{"compound": "Rh2CuIn", "space_group": "P4/mmm", "method": "r²SCAN", "interband ε2 (3 eV)": 12, "interband ε2 (5 eV)": 5.0}